Simulation summary

MgZr₆Sn in P6̄m2, #187, Snᵢ×, 24-site supercell, all Δμ = 0 relative to the elemental phases by hybrid DFT (HSE06) (remark: doubtful: it includes the strain energy of another functional's geometry) → energy of formation 2.74 eV